First-principles data

r2SCAN meta-GGA predicts that palladium(II) selenide (space group #84) has a field gradient Vzz (Se) of -9.09 ×10²¹ V/m² and a field gradient's asymmetry (Se) of 0.41. r2SCAN+rVV10 predicts that CsYP₂Se₄S₃ (space group #5) has a mean electron mass of 0.60 m_e. r2SCAN meta-GGA predicts that LiScPdSn (space group F-43m) has a volume of 17.1 Å³/atom. HSE06 hybrid DFT gives CsOsIrP₂ (space group #119) a calculated band gap of 0.00 eV. r2SCAN+rVV10 gives ordered CrSeI₀.₅Cl₀.₅ (space group #25) a hole mass within layers of 0.32 m_e, a hole density of states mass of 0.68 m_e, an effective density of valence states at 300 K of 1.4e+19 per cm³, a distance to the next valence band of its spin of 0.00 eV and a distance to the valence top of the other spin of 0.06 eV. r2SCAN meta-GGA predicts that CdVO₃Cl (space group #62) has a mean Bader charge (Cd) of 1.36 e, a mean Bader charge (V) of 2.31 e, a mean Bader charge (O) of -1.02 e and a mean Bader charge (Cl) of -0.62 e. r2SCAN meta-GGA gives YMgZn (space group P-62m) a resistivity times mean free path along worst axis of 28.6 ×10⁻¹⁶ Ω m². r2SCAN meta-GGA gives Sc₅Ag₄Ga (space group #123) an absorption of a small sphere in water (400 to 700 nm) of 24 μm²/μm³ and an absorption of a small sphere in water (700 to 1350 nm) of 8.8 μm²/μm³.